First-principles data

compound	symmetry	case	method	calculated minimum direct energy gap [eV]
ordered AlP₀.₅Sb₀.₅	R3m, rhombohedral	under uniaxial strain of -3% in the [0001] direction, other dimensions fixed	HSE06@PBE	1.062